Rh in place of one Ti atom 4.6 Å below the Si/Ti-terminated C54-TiSi2(131) surface, axes a < b < c
functional: BEEF-vdW on rescaled rev-vdW-DF2 geometries
remark: the same calculation in rev-vdW-DF2 missed its lab check on pure metals
ΔE$_{sub}$ (Rh from Rh(s), Ti to Ti(s)): 0.33 eV

substitutional Ga at a top-layer Si site of the Si/Ti-terminated TiSi(210) surface, lattice parameters b < c < a
functional: r2SCAN+rVV10 on rescaled rev-vdW-DF2 geometries
remark: the same calculation in rev-vdW-DF2 missed its lab check on pure metals
formation energy of substitutional Ga at the Si site relative to GaH$_3$(g) − 3/2 H$_2$(g) and Si(s): -0.96 eV
E$_{seg}$ (vs. equivalent site 5.0 Å deep, negative when this site is preferred): 0.03 eV

Ir substituting for one Cu atom at a depth of 3.7 Å in Cu(110)
functional: RPBE on rescaled rev-vdW-DF2 geometries
remark: the same calculation in rev-vdW-DF2 missed its lab check on pure metals
ΔE$_{sub}$ (Ir from Ir(s), Cu to Cu(s)): 0.19 eV

Sb substituting for one Mo atom at a depth of 5.2 Å in Mo(111)
functional: BEEF-vdW on rescaled rev-vdW-DF2 geometries
remark: the same calculation in rev-vdW-DF2 missed its lab check on pure metals
formation energy of substitutional Sb at the Mo site relative to SbH$_3$(g) − 3/2 H$_2$(g) and Mo(s): -0.23 eV

S in place of one Si atom 5.0 Å below the Ni/Si-terminated NiSi(010) surface, axes b < a < c
functional: BEEF-vdW on rescaled rev-vdW-DF2 geometries
remark: the same calculation in rev-vdW-DF2 missed its lab check on pure metals
formation energy of substitutional S on the Si site relative to H$_2$S(g) − H$_2$(g) and Si(s): 1.07 eV

Pd in place of one Ru atom 4.4 Å below the Ru(10-11) surface
functional: RPBE on rescaled rev-vdW-DF2 geometries
remark: the same calculation in rev-vdW-DF2 missed its lab check on pure metals
ΔE$_{sub}$ (Pd from Pd(s), Ru to Ru(s)): 0.54 eV

Bi at an Ni site in a-Ni$_{60}$Nb$_{40}$, site-averaged
functional: r2SCAN
remark: not checked against measurements; a learned potential made the glass; only 2 sites gave a value
site-substitution energy against elemental bulk Bi and Ni: 2.02 eV

Pd at an W site in a-WSi$_2$, site-averaged
functional: RPBE on r2SCAN geometries
remark: not checked against measurements; a learned potential made the glass
site-substitution energy against elemental bulk Pd and W: -0.05 eV

hexagonal MoSi$_2$(10$\bar{1}$1), Si-terminated, with one Si at 4.5 Å depth replaced by Ag
functional: RPBE on rescaled rev-vdW-DF2 geometries
remark: the same calculation in rev-vdW-DF2 missed its lab check on pure metals
ΔE$_{sub}$ (Ag from Ag(s), Si to Si(s)): 2.59 eV

P at an W site in a-W$_4$N, site-averaged
functional: RPBE on r2SCAN geometries
remark: not checked against measurements; a learned potential made the glass
site-substitution energy against elemental bulk P and W: -0.35 eV

In in place of one Ti atom 1.1 Å below the Si/Ti-terminated Ti5Si3(0001) surface
functional: RPBE on rescaled rev-vdW-DF2 geometries
remark: the same calculation in rev-vdW-DF2 missed its lab check on pure metals
formation energy of substitutional In at the Ti site relative to InH$_3$(g) − 3/2 H$_2$(g) and Ti(s): 0.46 eV
E$_{seg}$ (vs. equivalent site 3.8 Å deep, negative when this site is preferred): -0.46 eV

Pd in place of one Ni atom 1.7 Å below the ferromagnetic Ni(100) surface
functional: r2SCAN+rVV10 on rescaled rev-vdW-DF2 geometries
remark: the same calculation in rev-vdW-DF2 missed its lab check on pure metals
reaction energy for substituting Pd for Ni, consuming solid Pd and forming ferromagnetic solid Ni: 0.31 eV
E$_{seg}$ (vs. equivalent site 5.2 Å deep, negative when this site is preferred): 0.04 eV

ferromagnetic Co(0001) slab with one Pd-for-Co substitution 4.0 Å below the surface
functional: rev-vdW-DF2
remark: this method missed its lab check on pure metals
reaction energy for substituting Pd for Co, consuming solid Pd and forming ferromagnetic solid Co: 0.38 eV

Ni substituting for one Ti atom 2.2 Å below the (100) surface of TiN
functional: r2SCAN+rVV10 on rescaled rev-vdW-DF2 geometries
remark: the same calculation in rev-vdW-DF2 missed its lab check on pure metals
E$_{sub}$ (Ni replacing Ti, vs. solid Ti and FM solid Ni): 4.07 eV
E$_{seg}$ (vs. equivalent site 4.2 Å deep, negative when this site is preferred): -0.43 eV

H in place of one Si atom 2.1 Å below the Ru/Si-terminated CsCl-type RuSi(110) surface, H sits at the side of the vacancy, whose formation is included
functional: BEEF-vdW on rescaled rev-vdW-DF2 geometries
remark: the same calculation in rev-vdW-DF2 missed its lab check on pure metals
defect formation energy of substitutional H at Si site, referenced to gaseous ½ H$_2$ and elemental solid Si: 2.05 eV
E$_{seg}$ (vs. equivalent site 4.2 Å deep, negative when this site is preferred): 0.12 eV

δ-Ni$_2$Si(100) slab in which one Si atom 0.6 Å below the Ni-terminated surface is replaced by Nb, axes chosen so that b < a < c
functional: RPBE on rescaled rev-vdW-DF2 geometries
remark: the same calculation in rev-vdW-DF2 missed its lab check on pure metals; the clean slab may be magnetic
ΔE$_{sub}$ (Nb from Nb(s), Si to Si(s)): 1.75 eV

Mg at an W site in a-WSi$_2$, site-averaged
functional: RPBE on r2SCAN geometries
remark: not checked against measurements; a learned potential made the glass
site-substitution energy against elemental bulk Mg and W: 1.19 eV

Mo substituted for one N atom in the top plane of the N-terminated ε-TaN(10$\bar{1}$1) surface, structural relaxation displaces molybdenum from the site
functional: r2SCAN+rVV10 on rescaled rev-vdW-DF2 geometries
remark: the same calculation in rev-vdW-DF2 missed its lab check on pure metals
E$_{sub}$(Mo_N), references solid Mo and gaseous NH$_3$ − 3/2 H$_2$: 4.01 eV

K at an Ta site in a-Ta$_{39}$Al$_{14}$N$_{47}$, site-averaged
functional: RPBE on r2SCAN geometries
remark: not checked against measurements; a learned potential made the glass
site-substitution energy against elemental bulk K and Ta: 3.27 eV

Nb on Ta's site in amorphous TaB2, mean over sites
functional: PBEsol on r2SCAN geometries
remark: not checked against measurements; a learned potential made the glass
site-substitution energy against elemental bulk Nb and Ta: -0.11 eV

Si-terminated PtSi(011) surface with one Si atom at 3.1 Å depth replaced by Nb, axis convention b < a < c, Nb relaxes away from the substitutional site
functional: r2SCAN+rVV10 on rescaled rev-vdW-DF2 geometries
remark: the same calculation in rev-vdW-DF2 missed its lab check on pure metals
ΔE$_{sub}$ (Nb from Nb(s), Si to Si(s)): 1.46 eV
E$_{seg}$ (vs. equivalent site 5.1 Å deep, negative when this site is preferred): -0.47 eV

Sn at an Ta site in a-TaB$_2$, site-averaged
functional: PBEsol on r2SCAN geometries
remark: not checked against measurements; a learned potential made the glass
site-substitution energy against elemental bulk Sn and Ta: 4.50 eV

Pd at an Ni site in a-Ni$_{50}$Zr$_{50}$, site-averaged
functional: RPBE on r2SCAN geometries
remark: not checked against measurements; a learned potential made the glass; only 2 sites gave a value
site-substitution energy against elemental bulk Pd and Ni: -0.32 eV

Ir in place of one Al atom 5.7 Å below the Al-terminated NiAl(100) surface
functional: r2SCAN+rVV10 on rescaled rev-vdW-DF2 geometries
remark: the same calculation in rev-vdW-DF2 missed its lab check on pure metals; the clean slab may be magnetic
ΔE$_{sub}$ (Ir from Ir(s), Al to Al(s)): 1.56 eV